Relaxed structures from a DFT study of Mo((CH3)3CN)(N(CH3)2)2 adsorbed on Mo/Si-terminated tetragonal MoSi2(110)

They can include metastable forms and reference structures, such as a clean host or a free molecule. Learned potentials proposed many of the starting structures, and made any amorphous part.

A slab (C8H21Mo37N3Si72), relaxed in rev-vdW-DF2 with the first 54 atoms held:
141
Lattice="13.6297 0 0 -6.8034 11.8102 0 0 0 25" pbc="T T F"
Si 3.422 0.648 6
Si 7.966 0.648 6
Si 12.509 0.648 6
Mo 1.138 1.968 6
Mo 5.681 1.968 6
Mo 10.224 1.968 6
Si -1.147 3.289 6
Si 3.396 3.289 6
Si 7.94 3.289 6
Si 1.154 4.585 6
Si 5.698 4.585 6
Si 10.241 4.585 6
Mo -1.13 5.905 6
Mo 3.413 5.905 6
Mo 7.956 5.905 6
Si -3.415 7.226 6
Si 1.129 7.226 6
Si 5.672 7.226 6
Si -1.113 8.521 6
Si 3.43 8.521 6
Si 7.973 8.521 6
Mo -3.398 9.842 6
Mo 1.145 9.842 6
Mo 5.689 9.842 6
Si -5.683 11.162 6
Si -1.139 11.162 6
Si 3.404 11.162 6
Mo 0 0 8.274
Mo 4.543 0 8.274
Mo 9.086 0 8.274
Si 2.259 1.321 8.274
Si 6.802 1.321 8.274
Si 11.345 1.321 8.274
Si 0.017 2.616 8.274
Si 4.56 2.616 8.274
Si 9.103 2.616 8.274
Mo -2.268 3.937 8.274
Mo 2.275 3.937 8.274
Mo 6.819 3.937 8.274
Si -0.009 5.257 8.274
Si 4.534 5.257 8.274
Si 9.077 5.257 8.274
Si -2.251 6.553 8.274
Si 2.292 6.553 8.274
Si 6.835 6.553 8.274
Mo -4.536 7.873 8.274
Mo 0.008 7.873 8.274
Mo 4.551 7.873 8.274
Si -2.277 9.194 8.274
Si 2.266 9.194 8.274
Si 6.809 9.194 8.274
Si -4.519 10.49 8.274
Si 0.024 10.49 8.274
Si 4.568 10.49 8.274
Si 3.436 0.641 10.539
Mo 5.679 1.964 10.516
Mo 10.22 1.972 10.505
Si -1.157 3.295 10.546
Mo -1.133 5.907 10.51
Mo 3.402 5.887 10.533
Mo 7.951 5.909 10.51
Mo -3.393 9.848 10.525
Mo 1.149 9.84 10.508
Mo 5.698 9.859 10.532
Si 7.97 0.647 10.562
Si 12.512 0.641 10.588
Mo 1.141 1.965 10.576
Si 3.396 3.288 10.591
Si 7.938 3.294 10.566
Si 1.16 4.584 10.593
Si 5.694 4.59 10.569
Si 10.228 4.593 10.555
Si -3.418 7.226 10.568
Si 1.133 7.222 10.573
Si 5.669 7.228 10.565
Si -1.11 8.518 10.568
Si 3.429 8.52 10.559
Si 7.967 8.523 10.572
Si -5.68 11.16 10.592
Si -1.12 11.151 10.553
Si 3.409 11.16 10.57
Mo 9.095 0.003 12.71
Mo 6.814 3.941 12.711
Mo 11.341 3.949 12.691
Mo 0.014 7.867 12.715
Mo 4.542 7.876 12.704
Mo 9.086 7.873 12.713
Mo -2.227 11.796 12.701
Si 2.373 1.24 12.809
Si 6.821 1.343 12.796
Si 11.28 1.351 12.769
Si 4.619 2.616 12.805
Si 9.11 2.621 12.832
Si -0.044 2.658 12.779
Si -0.067 5.297 12.79
Si 4.507 5.288 12.842
Si 9.049 5.275 12.82
Si -2.251 6.545 12.835
Si 2.328 6.537 12.847
Si 6.846 6.548 12.829
Si -2.285 9.175 12.818
Si 2.251 9.202 12.814
Si 6.764 9.2 12.842
Si -4.483 10.441 12.831
Si 0.073 10.462 12.823
Si 4.586 10.463 12.84
Mo 13.6 0.047 12.887
Mo 2.237 3.918 12.888
H -2.204 11.296 14.755
Mo 1.403 1.766 14.931
N -0.213 0.377 15.12
N 1.971 3.831 15.136
H 5.215 1.154 15.28
H 12.174 2.11 15.278
H -0.101 4.311 15.331
H 4.043 3.532 15.51
H -5.967 10.39 15.535
C 4.896 0.159 15.608
H 11.348 0.575 15.617
C 12.306 1.118 15.742
H 1.008 5.648 15.707
C 0.869 4.553 15.795
N 2.614 0.952 15.918
C 3.198 4.104 15.914
H 3.446 5.18 15.854
H 5.912 10.335 15.876
C 6.817 10.967 15.925
H -3.818 10.046 16.046
H -1.053 11.459 16.08
C 3.693 0.239 16.558
H 12.491 1.25 16.825
H 0.825 4.296 16.871
C -3.546 10.624 16.941
H 3.051 3.833 16.975
H 7.012 11.228 16.981
H -2.711 10.109 17.441
H 4.483 2.015 17.561
H -4.403 10.645 17.628
C 4.098 1.021 17.823
H 4.883 0.473 18.365
H 3.231 1.144 18.488

A slab (C8H21Mo37N3Si72), relaxed in rev-vdW-DF2 with the first 54 atoms held:
141
Lattice="13.6297 0 0 -6.8034 11.8102 0 0 0 25" pbc="T T F"
Si 3.422 0.648 6
Si 7.966 0.648 6
Si 12.509 0.648 6
Mo 1.138 1.968 6
Mo 5.681 1.968 6
Mo 10.224 1.968 6
Si -1.147 3.289 6
Si 3.396 3.289 6
Si 7.94 3.289 6
Si 1.154 4.585 6
Si 5.698 4.585 6
Si 10.241 4.585 6
Mo -1.13 5.905 6
Mo 3.413 5.905 6
Mo 7.956 5.905 6
Si -3.415 7.226 6
Si 1.129 7.226 6
Si 5.672 7.226 6
Si -1.113 8.521 6
Si 3.43 8.521 6
Si 7.973 8.521 6
Mo -3.398 9.842 6
Mo 1.145 9.842 6
Mo 5.689 9.842 6
Si -5.683 11.162 6
Si -1.139 11.162 6
Si 3.404 11.162 6
Mo 0 0 8.274
Mo 4.543 0 8.274
Mo 9.086 0 8.274
Si 2.259 1.321 8.274
Si 6.802 1.321 8.274
Si 11.345 1.321 8.274
Si 0.017 2.616 8.274
Si 4.56 2.616 8.274
Si 9.103 2.616 8.274
Mo -2.268 3.937 8.274
Mo 2.275 3.937 8.274
Mo 6.819 3.937 8.274
Si -0.009 5.257 8.274
Si 4.534 5.257 8.274
Si 9.077 5.257 8.274
Si -2.251 6.553 8.274
Si 2.292 6.553 8.274
Si 6.835 6.553 8.274
Mo -4.536 7.873 8.274
Mo 0.008 7.873 8.274
Mo 4.551 7.873 8.274
Si -2.277 9.194 8.274
Si 2.266 9.194 8.274
Si 6.809 9.194 8.274
Si -4.519 10.49 8.274
Si 0.024 10.49 8.274
Si 4.568 10.49 8.274
Mo 1.141 1.963 10.508
Mo 5.684 1.965 10.513
Mo 10.224 1.977 10.506
Mo -1.121 5.925 10.538
Mo 7.954 5.91 10.519
Mo -3.394 9.838 10.518
Mo 1.138 9.822 10.53
Mo 5.683 9.827 10.521
Si 3.403 11.175 10.538
Si 3.421 0.645 10.569
Si 7.963 0.661 10.556
Si 12.509 0.653 10.555
Si -1.153 3.286 10.559
Si 3.404 3.274 10.558
Si 7.939 3.295 10.562
Si 1.146 4.571 10.555
Si 5.697 4.588 10.576
Si 10.237 4.59 10.567
Mo 3.416 5.911 10.561
Si -3.416 7.227 10.573
Si 1.132 7.226 10.598
Si 5.667 7.229 10.594
Si -1.111 8.519 10.594
Si 3.433 8.514 10.602
Si 7.969 8.524 10.576
Si -5.683 11.155 10.556
Si -1.145 11.162 10.556
Mo 9.087 0.029 12.688
Mo 2.268 3.876 12.71
Mo 6.825 3.947 12.715
Mo 11.356 3.939 12.707
Mo -4.539 7.881 12.719
Si 4.59 10.563 12.745
Mo -2.259 11.799 12.714
Mo 6.819 11.803 12.695
Si 2.223 1.274 12.81
Si 6.782 1.355 12.838
Si 11.322 1.353 12.827
Si 0.017 2.571 12.792
Si 4.59 2.59 12.82
Si 9.121 2.618 12.811
Si -0.066 5.218 12.812
Si 4.543 5.239 12.849
Si 9.054 5.281 12.833
Si 2.231 6.385 12.829
Si -2.243 6.551 12.837
Si 6.868 6.562 12.832
Si -2.305 9.192 12.841
Si 6.781 9.219 12.845
Si 2.273 9.308 12.774
Si -4.506 10.473 12.82
Si 0.03 10.542 12.765
Mo 0.033 7.884 12.887
Mo 4.515 7.947 12.876
H 2.666 3.692 14.749
Mo 2.315 7.581 14.893
N 0.248 8.127 15.14
N 4.312 8.304 15.095
H 0.915 4.035 15.27
H 0.787 10.184 15.34
H 3.382 10.224 15.259
H -0.493 6.17 15.54
H 5.398 6.529 15.505
C 1.931 3.789 15.598
H 5.124 10.207 15.615
C 4.184 9.63 15.727
H -0.911 9.816 15.734
H 6.279 8.048 15.838
C 0.128 9.439 15.806
N 2.411 6.155 15.919
C -0.582 7.19 15.931
H -1.645 7.492 15.869
C 5.295 7.547 15.894
H 4.566 4.471 15.98
H 1.92 2.796 16.073
C 2.492 4.86 16.547
H 3.964 9.522 16.806
C 3.95 4.513 16.892
H 0.388 9.351 16.878
H -0.276 7.207 16.993
H 4.984 7.502 16.954
H 3.988 3.526 17.378
H 0.584 5.066 17.6
H 4.38 5.256 17.576
C 1.643 4.891 17.833
H 1.732 3.931 18.362
H 1.994 5.694 18.498

A slab (C8H21Mo37N3Si72), relaxed in rev-vdW-DF2 with the first 54 atoms held:
141
Lattice="13.6297 0 0 -6.8034 11.8102 0 0 0 25" pbc="T T F"
Si 3.422 0.648 6
Si 7.966 0.648 6
Si 12.509 0.648 6
Mo 1.138 1.968 6
Mo 5.681 1.968 6
Mo 10.224 1.968 6
Si -1.147 3.289 6
Si 3.396 3.289 6
Si 7.94 3.289 6
Si 1.154 4.585 6
Si 5.698 4.585 6
Si 10.241 4.585 6
Mo -1.13 5.905 6
Mo 3.413 5.905 6
Mo 7.956 5.905 6
Si -3.415 7.226 6
Si 1.129 7.226 6
Si 5.672 7.226 6
Si -1.113 8.521 6
Si 3.43 8.521 6
Si 7.973 8.521 6
Mo -3.398 9.842 6
Mo 1.145 9.842 6
Mo 5.689 9.842 6
Si -5.683 11.162 6
Si -1.139 11.162 6
Si 3.404 11.162 6
Mo 0 0 8.274
Mo 4.543 0 8.274
Mo 9.086 0 8.274
Si 2.259 1.321 8.274
Si 6.802 1.321 8.274
Si 11.345 1.321 8.274
Si 0.017 2.616 8.274
Si 4.56 2.616 8.274
Si 9.103 2.616 8.274
Mo -2.268 3.937 8.274
Mo 2.275 3.937 8.274
Mo 6.819 3.937 8.274
Si -0.009 5.257 8.274
Si 4.534 5.257 8.274
Si 9.077 5.257 8.274
Si -2.251 6.553 8.274
Si 2.292 6.553 8.274
Si 6.835 6.553 8.274
Mo -4.536 7.873 8.274
Mo 0.008 7.873 8.274
Mo 4.551 7.873 8.274
Si -2.277 9.194 8.274
Si 2.266 9.194 8.274
Si 6.809 9.194 8.274
Si -4.519 10.49 8.274
Si 0.024 10.49 8.274
Si 4.568 10.49 8.274
Si 8.037 8.487 10.445
Mo 5.681 1.964 10.511
Mo 10.23 1.966 10.526
Mo -1.135 5.91 10.521
Mo 3.423 5.928 10.542
Mo 7.967 5.92 10.543
Mo -3.406 9.826 10.531
Mo 1.146 9.838 10.524
Mo 5.659 9.865 10.477
Si 3.388 11.173 10.546
Si 3.427 0.659 10.569
Si 7.962 0.65 10.57
Si 12.505 0.659 10.59
Mo 1.123 1.943 10.55
Si -1.14 3.291 10.584
Si 3.395 3.293 10.569
Si 7.943 3.284 10.571
Si 1.153 4.586 10.568
Si 5.693 4.574 10.574
Si 10.241 4.582 10.579
Si -3.399 7.214 10.614
Si 1.129 7.22 10.585
Si 5.667 7.198 10.583
Si -1.111 8.52 10.578
Si 3.421 8.519 10.579
Si -5.675 11.173 10.574
Si -1.136 11.163 10.567
Si 6.863 9.102 12.367
Mo 4.543 0.006 12.708
Mo -2.264 3.941 12.72
Mo 2.271 3.947 12.706
Mo 6.816 3.916 12.708
Mo 0.005 7.868 12.727
Mo 2.292 11.804 12.712
Si 6.784 1.319 12.829
Si 11.331 1.364 12.843
Si 4.586 2.609 12.831
Si 9.12 2.606 12.848
Si -0.024 5.255 12.824
Si -2.275 9.197 12.838
Si 2.228 9.196 12.843
Si -4.431 10.522 12.808
Si 0.046 10.498 12.829
Si 4.505 10.49 12.756
Si 2.256 1.378 12.852
Si 0.05 2.569 12.89
Si 4.501 5.25 12.853
Si 9.069 5.251 12.858
Si -2.229 6.539 12.866
Si 2.344 6.549 12.87
Si 6.841 6.451 12.879
Mo 4.628 7.935 12.857
Mo 9.023 7.943 12.865
Mo 6.821 11.692 12.931
Mo 6.839 9.234 14.587
N 6.851 11.115 14.979
N 4.989 8.213 15.131
N 8.691 8.208 15.146
H 5.829 6.281 15.445
H -3.916 10.062 15.415
H 3.942 10.055 15.38
H 12.463 1.723 15.536
H 7.882 6.264 15.477
H 1.345 1.628 15.597
H 2.982 8.595 15.733
H -2.956 8.616 15.809
C 3.988 9.048 15.82
C 5.12 6.973 15.917
C 8.577 6.972 15.942
C -3.968 9.06 15.862
H 4.144 6.456 15.974
H 9.562 6.472 16.007
H 11.481 0.386 16.186
C 0.01 0.037 16.27
H 2.187 0.243 16.341
C 12.412 0.957 16.324
C 1.289 0.876 16.398
H 5.459 7.193 16.948
H 4.223 9.138 16.897
H -4.241 9.151 16.93
H 8.24 7.198 16.973
H 12.365 1.468 17.298
H 1.296 1.402 17.366
H 7.633 10.167 17.423
H 5.85 10.254 17.401
C 6.772 10.85 17.438
H 6.787 11.389 18.398
